First-principles data

1. monoclinic Fe$_2$(SO$_4$)$_3$: r2SCAN+U shifted to the HSE06 gap threshold energy for direct absorption of 1 per micrometer 3.71 eV, computed absorption onset relative to the band gap 0.04 eV, threshold energy for direct absorption of 10 per micrometer 3.84 eV, direct contribution to the absorption coefficient at 589 nm 0.00 per μm, η$_{max}$ of an ideal 0.5 μm thick solar cell (direct transitions only) 0.5 %
2. Ni$_2$Se$_3$O$_8$ in C2/c: r2SCAN+U shifted to the HSE06 gap threshold energy for direct absorption of 1 per micrometer 4.72 eV, computed absorption onset relative to the band gap 0.11 eV, threshold energy for direct absorption of 10 per micrometer 5.05 eV, direct contribution to the absorption coefficient at 589 nm 0.00 per μm, η$_{max}$ of an ideal 0.5 μm thick solar cell (direct transitions only) 0.0 %
3. SrGeOS$_2$ in P2$_1$2$_1$2$_1$: r2SCAN shifted to the HSE06 gap threshold energy for direct absorption of 1 per micrometer 4.50 eV, computed absorption onset relative to the band gap 0.10 eV, threshold energy for direct absorption of 10 per micrometer 4.91 eV, direct contribution to the absorption coefficient at 589 nm 0.00 per μm, η$_{max}$ of an ideal 0.5 μm thick solar cell (direct transitions only) 0.0 %
4. LiTlSrF$_6$ in P312: r2SCAN shifted to the HSE06 gap threshold energy for direct absorption of 1 per micrometer 6.09 eV, computed absorption onset relative to the band gap 0.42 eV, threshold energy for direct absorption of 10 per micrometer 6.49 eV, direct contribution to the absorption coefficient at 589 nm 0.00 per μm, η$_{max}$ of an ideal 0.5 μm thick solar cell (direct transitions only) 0.0 %
5. Ag2Zn2Mo3O12 in P1: r2SCAN shifted to the HSE06 gap threshold energy for direct absorption of 1 per micrometer 3.82 eV, computed absorption onset relative to the band gap 0.27 eV, threshold energy for direct absorption of 10 per micrometer 4.26 eV, direct contribution to the absorption coefficient at 589 nm 0.00 per μm, η$_{max}$ of an ideal 0.5 μm thick solar cell (direct transitions only) 0.4 %
6. MnNp$_2$Cl$_8$ in C2/m: r2SCAN+U+rVV10 shifted to the HSE06 gap threshold energy for direct absorption of 1 per micrometer 3.36 eV, computed absorption onset relative to the band gap 0.00 eV, threshold energy for direct absorption of 10 per micrometer 4.06 eV, direct contribution to the absorption coefficient at 589 nm 0.00 per μm, η$_{max}$ of an ideal 0.5 μm thick solar cell (direct transitions only) 1.9 %
7. C$_{12}$H$_{11}$NO$_3$ in P$\bar{1}$: r2SCAN+rVV10 shifted to the HSE06 gap threshold energy for direct absorption of 1 per micrometer 3.66 eV, computed absorption onset relative to the band gap 0.00 eV, threshold energy for direct absorption of 10 per micrometer 3.68 eV, direct contribution to the absorption coefficient at 589 nm 0.00 per μm, η$_{max}$ of an ideal 0.5 μm thick solar cell (direct transitions only) 0.7 %
8. C$_{19}$H$_{16}$ClNO$_3$ in P2$_1$: r2SCAN+rVV10 shifted to the HSE06 gap threshold energy for direct absorption of 1 per micrometer 3.23 eV, computed absorption onset relative to the band gap 0.08 eV, threshold energy for direct absorption of 10 per micrometer 3.28 eV, direct contribution to the absorption coefficient at 589 nm 0.00 per μm, η$_{max}$ of an ideal 0.5 μm thick solar cell (direct transitions only) 2.5 %
9. RbFeBr$_3$ in P$\bar{1}$: r2SCAN+U+rVV10 shifted to the HSE06 gap threshold energy for direct absorption of 1 per micrometer 3.91 eV, computed absorption onset relative to the band gap 0.01 eV, threshold energy for direct absorption of 10 per micrometer 4.80 eV, direct contribution to the absorption coefficient at 589 nm 0.00 per μm, η$_{max}$ of an ideal 0.5 μm thick solar cell (direct transitions only) 0.1 %
10. Ca$_3$EuCl$_4$F$_4$ in P4mm: r2SCAN shifted to the HSE06 gap threshold energy for direct absorption of 1 per micrometer 3.34 eV, computed absorption onset relative to the band gap 0.10 eV, threshold energy for direct absorption of 10 per micrometer 9.36 eV, direct contribution to the absorption coefficient at 589 nm 0.00 per μm, η$_{max}$ of an ideal 0.5 μm thick solar cell (direct transitions only) 1.7 %
11. In2(C2O4)(SeO3)2·4H2O in P-1: r2SCAN+rVV10 shifted to the HSE06 gap threshold energy for direct absorption of 1 per micrometer 5.33 eV, computed absorption onset relative to the band gap 0.24 eV, threshold energy for direct absorption of 10 per micrometer 6.17 eV, direct contribution to the absorption coefficient at 589 nm 0.00 per μm, η$_{max}$ of an ideal 0.5 μm thick solar cell (direct transitions only) 0.0 %
12. C$_{18}$H$_{14}$N$_2$O$_4$ in P$\bar{1}$: r2SCAN+rVV10 shifted to the HSE06 gap threshold energy for direct absorption of 1 per micrometer 4.08 eV, computed absorption onset relative to the band gap 0.03 eV, threshold energy for direct absorption of 10 per micrometer 4.16 eV, direct contribution to the absorption coefficient at 589 nm 0.00 per μm, η$_{max}$ of an ideal 0.5 μm thick solar cell (direct transitions only) 0.0 %